Simulation summary

LDA (VWN) run on CoFeMnNi (space group Pmmm, No. 47), using the FeCoPtNi cell parameters finished: magnetic moment per atom = 1.47 Bohr magnetons per atom [measured: unstrained CoFeMnNi (fcc, Fm-3m): saturation moment per atom 0.19 μB (as-cast, not at 0 K)]
PBEsol run on tetragonal O₇Ru₂Sr₃, ε_[110] = -3%, uniaxial (remark: doubtful) finished: magnetic moment per atom = 0.14 Bohr magnetons per atom
PBEsol run on MgCd3Mn4O8 (space group P3m1) (remark: not the ground state) finished: magnetic moment per atom = 1.23 Bohr magnetons per atom
PBE run on NbO₆RuSr₂ (space group P4/mmm, No. 123), ε_[001] = -2%, uniaxial finished: magnetic moment per atom = 0.03 Bohr magnetons per atom
PBEsol run on Cd₂Mn₂SeTe₃ (space group Cm, No. 8), under biaxial strain of +4.5% in the (001) plane finished: magnetic moment per atom = 1.25 Bohr magnetons per atom
PBE+U run on Ba₃NiO₇Ru (space group I4mm, No. 107) finished: magnetic moment per atom = 0.29 Bohr magnetons per atom
r2SCAN+rVV10 run on CoRh (space group P3m1), on the lattice of CoFe finished: magnetic moment per atom = 1.06 Bohr magnetons per atom
PBEsol run on Co₃FeLi₂O₈ (space group R3m, No. 160) finished: magnetic moment per atom = 0.21 Bohr magnetons per atom
PBE run on CrKP₂S₇ (space group C2, No. 5) finished: magnetic moment per atom = 0.27 Bohr magnetons per atom
LDA+U run on Br₄CsFe (space group P4/mmm, No. 123) finished: magnetic moment per atom = 0.00 Bohr magnetons per atom
PBEsol run on Co₉Ni₂Pt (space group P4/mmm, No. 123), under biaxial strain of +3% in the (001) plane finished: magnetic moment per atom = 1.37 Bohr magnetons per atom
LDA run on VO (space group I-4m2), on the lattice of FeO finished: magnetic moment per atom = 0.00 Bohr magnetons per atom
HSE06 run on Zr2WVO8 (space group Cmmm) finished: magnetic moment per atom = 0.25 Bohr magnetons per atom
r²SCAN run on Ag₂CoGeO₄ (space group Pc, No. 7) finished: magnetic moment per atom = 0.00 Bohr magnetons per atom
PBEsol run on CrNbO₄ (space group I-4m2, No. 119), under biaxial strain of +3% in the (001) plane finished: magnetic moment per atom = 0.50 Bohr magnetons per atom
r²SCAN run on Co₂F₈K₃Na (space group P-3m1, No. 164) finished: magnetic moment per atom = 0.43 Bohr magnetons per atom
PBE run on FeMnNi₅Pd (space group P4/mmm, No. 123), under biaxial strain of +1.6% in the (100) plane finished: magnetic moment per atom = 1.24 Bohr magnetons per atom
AM05 run on ClOV, two-dimensional crystal finished: magnetic moment per atom = 0.67 Bohr magnetons per atom
PBE run on Fe2PtPdNi4 (space group Pmmm) finished: magnetic moment per atom = 1.18 Bohr magnetons per atom
LDA run on FePS₃ (space group C2/m, No. 12), under biaxial strain of +1.5% in the (001) plane finished: magnetic moment per atom = 0.80 Bohr magnetons per atom
PBE run on H₄Na₂NiO₁₀Se₂ (space group P-1, No. 2), under biaxial strain of -2% in the (100) plane finished: magnetic moment per atom = 0.11 Bohr magnetons per atom
PBEsol run on Fe₃MnPd₂Pt₂ (space group Pmmm, No. 47) finished: magnetic moment per atom = 1.65 Bohr magnetons per atom
PBE+U run on Ag₈Eu₃P₆Pd₁₂ (space group Fm-3m, No. 225) finished: magnetic moment per atom = 0.73 Bohr magnetons per atom
LDA+U run on Bi₂FeO₆Sc (space group R3, No. 146), +2.25% biaxial (0001) strain at constant perpendicular cell length (remark: not the ground state) finished: magnetic moment per atom = 0.50 Bohr magnetons per atom